## D022 Al₃Ti in #139, under an applied pressure of 3 GPa
DFT-PBEsol results
volume: 15.2 Å³ per atom

## LaIr3GeSi in P6/mmm
DFT-PBE results
density of states within about 0.4 eV of the Fermi level: 0.304 states/eV per atom

## ordered Co₂Ge₀.₂₅Si₀.₇₅ in #6
DFT-PBEsol results
mean distance from the Co site to its 13 nearest neighbours: 2.505 Å

## ordered Sn₀.₀₆₂₅Ge₀.₁₈₇₅Si₀.₇₅ in #160, ε_biax = -1.5% in the (0001) plane
DFT-PBEsol results
energy relative to the unstrained cell: 6.028 meV/atom
mean in-plane stress, positive in tension: -3.035 GPa

## VN in #194
GFN1-xTB (tight binding) results
energy relative to the rocksalt structure: 118.2 meV/atom

## Ir₂RuWO₈ in #65
MACE-MPA-0 (machine-learned potential) results
volume: 11.3 Å³ per atom

## In₆P₄AsSb in #8
revPBE results
remark: doubtful: it includes the strain energy of another functional's geometry
formation energy: -0.22 eV per atom

## Pb2Sn2TeSSe2 in P4/mmm, +1.5% biaxial strain in the (100) plane
PET-OMat-S (machine-learned potential) results
energy relative to the unstrained cell: 2.999 meV/atom
mean in-plane stress, positive in tension: 1.005 GPa